Within r²SCAN, Pd3(AsO4)2 (P-1, #2) is found to have a Bader partial charge averaged over Pd sites of 1.02 e, a Bader partial charge averaged over As sites of 2.78 e and a Bader partial charge averaged over O sites of -1.08 e. Within r²SCAN, Zr6TiAs2 (P-62m, #189) is found to have a PDOS(EF) of zirconium 4d orbitals per eV per atom of Zr of 0.60, a PDOS(EF) of titanium 3d orbitals per eV per atom of Ti of 0.55, a PDOS(EF) of arsenic 4s orbitals per eV per atom of As of 0.004 and a PDOS(EF) of arsenic 4p orbitals per eV per atom of As of 0.070.